* GeIrSe in Pca21: self-consistent phonons (a learned potential corrected by r2SCAN+rVV10, on DFT's structure as the potential relaxed it when warm) mean atomic volume at 300 K by SCPH with an r²SCAN-corrected machine-learned force field 18.02 Å³ per atom, σ^A (300 K, SCPH, r²SCAN+rVV10-corrected ML potential) 0.30